Simulation summary

Q: What does DFT-r2SCAN give for Li<sub>Pd</sub> (4-fold site) in La<sub>2</sub>Pd<sub>3</sub>CuAl<sub>4</sub> (P-4m2) (1 out of 12)?
A: The D(E) averaged from about 0.4 eV below to about 0.4 eV above E<sub>F</sub> is 0.679 states/eV per atom.

Q: What does DFT-r2SCAN give for Ti<sub>Zr</sub><sup>×</sup> in ZrTiNb<sub>2</sub>N<sub>4</sub> (P3m1) (32 atoms per supercell)?
A: The D(E) averaged from about 0.4 eV below to about 0.4 eV above E<sub>F</sub> is 0.325 states/eV per atom.

Q: What does revTPSS give for Ti<sub>Ru</sub> in Ru<sub>2</sub>Al<sub>3</sub> (I4/mmm) (1 out of 10)?
A: The D(E) averaged from about 0.4 eV below to about 0.4 eV above E<sub>F</sub> is 0.293 states/eV per atom.

Q: What does BEEF-vdW give for Ge substituting for Sb in A15 V3Sb (Pm-3n) (1 in 8)?
A: The D(E) averaged from about 0.4 eV below to about 0.4 eV above E<sub>F</sub> is 0.970 states/eV per atom.

Task: estimate the DFT-r2SCAN result for Cu substituting for Si in Sc5Si3 (P63/mcm) (1 in 12).
Answer: D(E) averaged from about 0.4 eV below to about 0.4 eV above E<sub>F</sub> 0.683 states/eV per atom

Q: What does r²SCAN+SOC give for Hf<sub>2</sub>Nb<sub>2</sub>VC<sub>5</sub> (R-3m)?
A: The D(E) averaged from about 0.4 eV below to about 0.4 eV above E<sub>F</sub> is 0.308 states/eV per atom.

Task: estimate the DFT-HSE06 result for V<sub>Al</sub><sup>×</sup> (10-fold site) in LaFe<sub>4</sub>Al<sub>8</sub> (I4/mmm) (26 atoms per supercell).
Answer: D(E) averaged from about 0.4 eV below to about 0.4 eV above E<sub>F</sub> 0.294 states/eV per atom, DOS spin polarization near E<sub>F</sub> -18.77 % and largest single-site spin moment (m<sub>max</sub>) 2.803 μ_B

Q: What does DFT-PBEsol give for Mg<sub>Sc</sub> in Sc<sub>2</sub>Mn<sub>3</sub>Fe (P6<sub>3</sub>/mmc) (1 out of 12)?
A: The D(E) averaged from about 0.4 eV below to about 0.4 eV above E<sub>F</sub> is 1.122 states/eV per atom, the DOS spin polarization near E<sub>F</sub> is 3.29 %, the total spin magnetic moment of the cell is 8.659 μ_B and the largest single-site spin moment (m<sub>max</sub>) is 1.033 μ_B.

Q: What does DFT-PBEsol give for Al substituting for Mg in MgYIn (P31m) (1 in 9)?
A: The D(E) averaged from about 0.4 eV below to about 0.4 eV above E<sub>F</sub> is 0.442 states/eV per atom.

Task: estimate the r²SCAN+rVV10 result for Te<sub>Se</sub> (site 2 of 5) in Nb<sub>2</sub>Mo<sub>2</sub>S<sub>3</sub>Se<sub>5</sub> (P3m1) (1 out of 15).
Answer: D(E) averaged from about 0.4 eV below to about 0.4 eV above E<sub>F</sub> 0.418 states/eV per atom

Task: estimate the DFT-r2SCAN result for V<sub>La</sub><sup>×</sup> (8-fold site) in La<sub>3</sub>Ir<sub>3</sub>Ga<sub>2</sub> (P2<sub>1</sub>/m) (32 atoms per supercell).
Answer: D(E) averaged from about 0.4 eV below to about 0.4 eV above E<sub>F</sub> 0.598 states/eV per atom

Q: What does r²SCAN+D3(BJ) give for As<sub>S</sub> (site 3 of 7) in TaMo<sub>3</sub>S<sub>7</sub>Se (P3m1) (1 out of 28)?
A: The D(E) averaged from about 0.4 eV below to about 0.4 eV above E<sub>F</sub> is 0.183 states/eV per atom.

Q: What does DFT-PBEsol give for Mn<sub>2</sub>NiAs (F-43m)?
A: The D(E) averaged from about 0.4 eV below to about 0.4 eV above E<sub>F</sub> is 0.941 states/eV per atom, the DOS spin polarization near E<sub>F</sub> is -1.37 % and the largest single-site spin moment (m<sub>max</sub>) is 2.896 μ_B.

Task: estimate the DFT-HSE06 result for HfIr<sub>3</sub>B<sub>4</sub> (P-3).
Answer: D(E) averaged from about 0.4 eV below to about 0.4 eV above E<sub>F</sub> 0.200 states/eV per atom

Task: estimate the DFT-HSE06 result for a neutral C interstitial in CaBi (P4/mmm) (32-atom cell) (remark: doubtful).
Answer: D(E) averaged from about 0.4 eV below to about 0.4 eV above E<sub>F</sub> 0.300 states/eV per atom

Task: estimate the DFT-HSE06 result for Ag<sub>Rh</sub> in ScRh<sub>2</sub>Pt (P4/mmm) (dopant: Ag, 25%).
Answer: D(E) averaged from about 0.4 eV below to about 0.4 eV above E<sub>F</sub> 0.530 states/eV per atom

Task: estimate the r²SCAN-L result for Ge<sub>Si</sub> in orthorhombic PdSi (1 out of 16).
Answer: D(E) averaged from about 0.4 eV below to about 0.4 eV above E<sub>F</sub> 0.283 states/eV per atom

Q: What does DFT-HSE06 give for Mo<sub>4</sub>InGeC<sub>2</sub> (P-6m2)?
A: The D(E) averaged from about 0.4 eV below to about 0.4 eV above E<sub>F</sub> is 0.437 states/eV per atom.

Q: What does DFT-PBEsol give for a neutral Ge vacancy (site 5 of 11) in SnGe11 (Pm) (24-atom cell)?
A: The D(E) averaged from about 0.4 eV below to about 0.4 eV above E<sub>F</sub> is 0.236 states/eV per atom.

Q: What does DFT-PBEsol give for a neutral V vacancy in LiVF4 (Cmmm) (24-atom cell)?
A: The D(E) averaged from about 0.4 eV below to about 0.4 eV above E<sub>F</sub> is 0.493 states/eV per atom, the DOS spin polarization near E<sub>F</sub> is 80.03 %, the total spin magnetic moment of the cell is 3 μ_B and the largest single-site spin moment (m<sub>max</sub>) is 1.052 μ_B.

Q: What does DFT-PBEsol give for Ti2CoNiPt4Al4 (Cm) (remark: doubtful: the average over energy may be far from the value at the Fermi level itself, and can even change the other way)?
A: The D(E) averaged from about 0.4 eV below to about 0.4 eV above E<sub>F</sub> is 0.683 states/eV per atom.

Task: estimate the DFT (LDA) result for Co<sub>Pt</sub> in MgCu2-type CePt<sub>2</sub> (1 out of 16).
Answer: D(E) averaged from about 0.4 eV below to about 0.4 eV above E<sub>F</sub> 2.899 states/eV per atom, DOS spin polarization near E<sub>F</sub> 30.66 %, total spin magnetic moment of the cell 3.264 μ_B and largest single-site spin moment (m<sub>max</sub>) 0.459 μ_B

Q: What does r²SCAN+rVV10 give for Cu<sub>Ni</sub> in CaNi<sub>2</sub>O<sub>5</sub> (Cmcm) (dopant: Cu, 25%) (remark: not the ground state)?
A: The D(E) averaged from about 0.4 eV below to about 0.4 eV above E<sub>F</sub> is 0.292 states/eV per atom, the DOS spin polarization near E<sub>F</sub> is -7.58 % and the largest single-site spin moment (m<sub>max</sub>) is 1.203 μ_B.

Task: estimate the r²SCAN+SOC result for a neutral Ta vacancy in SrTa3O6 (R3m) (50-atom cell).
Answer: D(E) averaged from about 0.4 eV below to about 0.4 eV above E<sub>F</sub> 0.333 states/eV per atom